## Cs<sub>2</sub>O (Fm-3m, No. 225)
r2SCAN+rVV10 results
D<sub>calc</sub>: 5.21 g/cc
crystal binding energy relative to isolated atoms: 2.60 eV per atom
experiment: Cs2O (R-3m): cohesive energy 2.58 eV per atom (heats of formation); Cs2O (anti-CdCl2 type, R-3m): density 4.6 g/cm³ (powder, directly observed, not X-ray density)